First-principles data

## SrSiH6 (R-3m, No. 166)
r²SCAN results
volume: 9.8 Å³ per atom

## In3AgSr (Cmcm, No. 63)
r²SCAN results
reflectance (450 nm): 60 %
reflectance (550 nm): 55 %
reflectance (633 nm): 60 %
reflectance (650 nm): 60 %

## Pd2ThGe2 (I4/mmm, No. 139)
r²SCAN results
permittivity at 633 nm (ε1): 2.1
permittivity at 633 nm (ε2): 17

## Cu3(PO4)2·H2O (C2/c)
r²SCAN+U results
net magnetic moment: 0.00 μB per atom

## V3As2O9 (P4bm, No. 100)
r²SCAN+U+rVV10 results
mean Bader charge (V): 2.14 e
mean Bader charge (As): 1.86 e
mean Bader charge (O): -1.13 e

## FeCu2SbO6 (P1, No. 1)
HSE06 results
sizes of the largest moments within atomic spheres (Fe): 3.99 μB
sizes of the largest moments within atomic spheres (Cu): 0.76 μB
sizes of the largest moments within atomic spheres (O): 0.18 μB

## K6HF5 (C2/m, No. 12)
r²SCAN results
electron density of states mass: 1.9 m_e
effective density of conduction states at 300 K: 6.4e+19 per cm³
distance to the next conduction band: 1.25 eV
hole mass: 24 m_e
hole density of states mass: 21 m_e
effective density of valence states at 300 K: 2.3e+21 per cm³

## AlFe3V2 (P4/mmm, No. 123)
r²SCAN results
log moment slope with log volume: 4.07
hydrostatic bulk modulus: 177 GPa

## hexagonal close-packed Ir
r²SCAN results
electrons per atom (filled shells, Ir 5d): 7.8
band centre from the Fermi level (filled shells, Ir 5d): -4.14 eV

## AuV3N (Cmmm, No. 65)
r²SCAN results
resistivity times mean free path along worst axis: 35.0 ×10⁻¹⁶ Ω m²

## C6H6Br2 (P3_221, No. 154)
r²SCAN+rVV10 results
formation energy: -0.02 eV per atom

## Fe9Mo2Hf (R-3m, No. 166)
r²SCAN results
elastic constant (C11): 329 GPa
elastic constant (C12): 121 GPa
elastic constant (C13): 107 GPa
elastic constant (C33): 327 GPa
elastic constant (C44): 87.1 GPa
elastic constant (C14): 6.0 GPa

## Sn2InSb3 (I4/mmm, No. 139)
r²SCAN+rVV10 results
electrons per atom (filled shells, Sb 5s): 1.6
band centre from the Fermi level (filled shells, Sb 5s): -9.03 eV
electrons per atom (filled shells, Sb 5p): 3.4
band centre from the Fermi level (filled shells, Sb 5p): -2.75 eV

## K3Cu2PdBr9 (P-3m1)
r²SCAN+U+rVV10 results
wavelength (dip in reflectance): 420 nm
reflectance (dip in reflectance): 2 %

## Al3Ag5 (Pmm2, No. 25)
r²SCAN results
mean Bader charge (Ag): -0.52 e
mean Bader charge (Al): 0.87 e

## SnZrScC (P-3m1, No. 164)
r²SCAN results
mean Bader charge (Sc): 1.64 e
mean Bader charge (Zr): 1.62 e
mean Bader charge (Sn): -1.03 e
mean Bader charge (C): -2.23 e